Computed values

compound  space group  functional  density of electronic states at εF [per eV per atom]
tetragonal TiMnCo2Pt2Al2  P-4m2  DFT (r2SCAN)  0.26
LaIrCuSi2  I-4m2  DFT (r2SCAN)  0.47
orthorhombic Sc14HfNb  Amm2  DFT (r2SCAN)  1.02
LaPd2Zn4  P42/mnm  DFT (r2SCAN)  0.36
monoclinic La4Pt5Au2  P2/m  DFT (r2SCAN)  0.42
tetragonal Hf4Zn  I4/mmm  DFT (r2SCAN)  1.02
tetragonal Ti4MnAl3  P4/mmm  DFT (r2SCAN)  0.76
Y2Ni4GeSi3  P-4m2  DFT (r2SCAN)  0.48
monoclinic Sc2Hf5Zr5  C2/m  DFT (r2SCAN)  1.41
hexagonal Ca2Zn6Ge3  P-62m  DFT (r2SCAN)  0.18
Sc6P5Cl  C2/m  DFT (r2SCAN)  0.30
monoclinic Th4GeTe4  C2/m  r²SCAN+rVV10  0.43
cubic ScTiRuIr  F-43m  DFT (r2SCAN)  0.11
trigonal Ba3Au4Zn2In2  P-3m1  DFT (r2SCAN)  0.55
tetragonal CrFe4Al3  P4/mmm  DFT (r2SCAN)  0.61
hexagonal Sn2TaS2  P63/mmc  r²SCAN+rVV10  0.36
hexagonal Mo4Fe3  P6/mmm  DFT (r2SCAN)  0.95
Ta8WMo2  C2/m  DFT (r2SCAN)  0.82
tetragonal SrMgAuGe2  I-4m2  DFT (r2SCAN)  0.22
SrCaNi2As2  P-3m1  DFT (r2SCAN)  0.67
rhombohedral La5Y3S8  R-3m  DFT (r2SCAN)  0.50
Sc8Mg  Fmmm  DFT (r2SCAN)  0.75
tetragonal Ta3Pd2  I4/mmm  DFT (r2SCAN)  0.66
Nb2RhZn  P4/mmm  DFT (r2SCAN)  0.70
orthorhombic CaIrZn3  Cmcm  DFT (r2SCAN)  0.51
orthorhombic Sc2In3  Fdd2  DFT (r2SCAN)  0.68
MoPd4Pt4  I4/mmm  DFT (r2SCAN)  1.05
monoclinic IrPtBi6  C2/m  r²SCAN+rVV10  0.57
trigonal Ti8C3Sb2N3  P-3m1  DFT (r2SCAN)  0.52
monoclinic YPt8Sb2  C2/m  DFT (r2SCAN)  0.49
orthorhombic RhPt2Zn8  Immm  DFT (r2SCAN)  0.32
FeV2S4  C2/m  DFT (r2SCAN)  0.16